Simulation summary

compound, symmetry, system, functional, remark, result
Ta2MoSe3Te3, P3m1, -, rev-vdW-DF2, -, E_f -0.5 eV atom⁻¹
PdNSe2F6, Cmmm, -, SOGGA, -, mean density of states in a window of roughly ±0.2 eV centred on E_F 0.172 states/eV per atom
CoRbC4O4, I-4, -, HSE06, -, computed E_g^dir 5.262 eV
Ti3Te4, C2/m, cell parameters taken from Ga3Te4, BEEF-vdW, -, magnetization M 0.6 μ_B/atom
Sn2Ti3Hf, P-3m1, "P-3m1 configuration, 43% heteroatomic pairs", LDA, -, mean density of states in a window of roughly ±0.4 eV centred on E_F 0.948 states/eV per atom
NbTiO4, I-4m2, -, PBEsol, -, average volume per atom 12 Å³ per atom
Ag5Hg4, I4/mmm, -, SevenNet-0 (machine-learned potential), -, Voigt–Reuss–Hill shear modulus 4.47 GPa; modulus of elasticity (Hill average) 13.08 GPa; C11 66.87 GPa; C12 63.68 GPa; C13 56.65 GPa; C33 72.05 GPa
Hf7Pb2O16, R-3, "[1-100], [0001] shear strain component = +1.8%", PET-MAD-S 1.6 (machine-learned potential), -, total energy per atom referenced to zero strain 1.162 meV per atom; τ 1.659 GPa
Ag3NiCo3Ru, P1, "P1 configuration, 43% heteroatomic pairs", r2SCAN, doubtful: it relaxed to a cell whose proportions differ from the given one's by over 8%, mean density of states in a window of roughly ±0.4 eV centred on E_F 0.754 states/eV per atom; spin polarization near the Fermi level -56.05 %; largest single-site spin moment (m_max) 2.074 μ_B; total energy with respect to the P1 configuration with 40% unlike-atom pairs -3.350 meV per atom
TiPtNiGa, F-43m, -, LAK, -, E_f -0.7 eV atom⁻¹
Ba2SrAu3In9, Fmm2, -, HSE06, doubtful: it includes the strain energy of another functional's geometry, E_f -0.5 eV atom⁻¹
NbVO4, P21/m, "[001], [100] shear strain component = +6.75%", AM05, -, magnetization M 0.3 μ_B/atom
Cu2CeSi2, I4/mmm, -, MACE-MPA-0 (machine-learned potential), without LO-TO splitting, maximum zone-center phonon frequency (no LO-TO splitting) 409 cm⁻¹
Ni7Nb, P-6m2, -, r2SCAN, -, lowest zone-center optical phonon frequency (negative if imaginary) 119.0 cm⁻¹
Fe3N2, R-3c, -, r2SCAN, -, B_0 320 GPa
As2Se3S, Cm, -, HSE06+D3, -, average volume per atom 25 Å³ per atom
Al3CoW2, R-3m, ε_biax = +3% in the (0001) plane, r2SCAN, -, ε_⊥ (normal to the (0001) plane) -1.346 %
Al4Cu3La2Mg, P-4m2, -, HSE06, -, lowest zone-center optical phonon frequency (negative if imaginary) 83.87 cm⁻¹
Zn3Pb3SeTe5, P3m1, -, PBEsol, doubtful: the gap is so narrow that the bands may be crossed or inverted, computed E_g 0.1 eV
C8H26Al2N4, P-1, at 4.5 GPa, G0W0+BSE, -, lowest direct exciton binding energy 0.832 eV; lowest dipole-allowed exciton energy 5.419 eV; real part of the complex refractive index at 589 nm with excitonic effects 1.776
Zr4Sr3BaO12, P-42m, ε_biax = +0.5% in the (001) plane, PBEsol, doubtful, directionally averaged hole effective mass (harmonic mean) 3.249 m_e
Ti3ZrN4, Cmmm, -, revTPSS, -, computed E_g 0.0 eV
KAlSeTe, Cc, -, PBEsol, -, energy difference ΔE with respect to the I212121 ordered configuration -12.77 meV per atom
ZrTeClI, R3m, -, rVV10, -, E_f -1.0 eV atom⁻¹